We ran DFT-r2SCAN on Sr4SnSe2S3 (space group R-3m) and found that its net magnetic moment is 0.00 μB per atom.

When tetragonal Pd5Ni4Ti2Sc (space group P4/mmm) is calculated with DFT-r2SCAN, the net magnetic moment is 0.00 μB per atom.

When KYPt2 (space group Pmmn) is calculated with DFT-r2SCAN, the net magnetic moment is 0.00 μB per atom.

When tetragonal SnSrAs (space group P4/nmm) is calculated with DFT-PBEsol, the net magnetic moment is 0.00 μB per atom.

We ran DFT-r2SCAN on MgMn4N5 (space group P1) (remark: the magnetic order is undecided) and found that its net magnetic moment is 0.50 μB per atom.

We ran DFT-r2SCAN on monoclinic Sc2Mg3GeS4 (space group C2/m) and found that its net magnetic moment is 0.00 μB per atom.

When rhombohedral KGe2As3O12 (space group R-3) is calculated with DFT-PBEsol, the net magnetic moment is 0.00 μB per atom.

We ran DFT-r2SCAN on TaW2MoTcO15 (space group P21) and found that its net magnetic moment is 0.00 μB per atom.